First-principles data

RPBE predicts that Al3GaSc2N6 (C2/m) (remark: doubtful: it includes the strain energy of another functional's geometry) has an E_mix (ref. ScAlN2 and GaAlN2, both R-3m) of -2.999 meV atom⁻¹.
LDA predicts that V_Ti^0 (site 1 of 2) in Ti2LaKO6 (Cm) (supercell of 30 atoms) has a theoretical largest spacing between adjacent energy levels near the Fermi level of 1.801 eV and a theoretical ε(lowest unoccupied) − ε(highest occupied) of 0.000 eV.
PBE+D3(BJ) gives P substituting for S (site 2 of 2) in 4H-SnS2 (P63mc) (1 in 16) a largest local magnetic moment (spin contribution) of 0.203 μ_B.
PBEsol predicts that ordered In0.25Ga0.25Al0.5As0.25Sb0.75 (Pm) has an E_form of -0.12 eV/atom.
LAK predicts that MoW2S6O3 (Cmmm) has a theoretical VBM–CBM gap of 0.00 eV.
PBE predicts that LaScSi (I4/mmm) has a density of states within about 0.2 eV of the Fermi energy of 1.285 states/eV per atom.
MACE-MPA-0 (machine-learned potential) predicts that V_P^0 in InPt5P (P4/mmm) (28-atom supercell, elemental reference states) has an E_form of 2.83 eV.
PBEsol predicts that a neutral Si vacancy (next to 1 C) in Si5C (Imm2) (30-atom cell) has a maximum host-atom displacement Δr_max of 0.508 Å.